Computed values

We ran LAK on r2SCAN geometries on an O atom (bonded to 4 In; 3.09 Å from the defect) at an O vacancy holding one H (charge -1; as H on metal; the missing O was bonded to 2 In and 1 Ga; nearest metals Ga at 2.0 Å, In at 2.6 Å, In at 2.9 Å, Ga at 2.9 Å and Zn at 3.3 Å) in low-density amorphous structure of InGaZnO4 at 5.53 grams per cubic centimetre (remark: such values missed their lab check; a learned potential made the glass; metals trap two of the electrons, and in HSE06 such forms are almost never as stable as charge +1) and found that its C_Q (e²qQ/h) of ¹⁷O is -2.13 MHz.